Calculated properties

## SrRuSi3 (I4mm), neutral Si vacancy (4-fold site), 25-atom cell
r²SCAN+SOC results
density of states within about 0.4 eV of the Fermi energy: 0.490 states/eV per atom

## trigonal ZrMo2SiC4 (#156), zirconium-site indium (In_Zr), 1 in every 4 substituted
DFT-PBEsol results
density of states within about 0.4 eV of the Fermi energy: 0.416 states/eV per atom

## orthorhombic Pd8TaIn7 (#65), intermediate pair
hybrid DFT (HSE06) results
density of states within about 0.4 eV of the Fermi energy: 0.343 states/eV per atom

## Nb3MoAs6 (Cm)
hybrid DFT (HSE06) results
density of states within about 0.4 eV of the Fermi energy: 0.328 states/eV per atom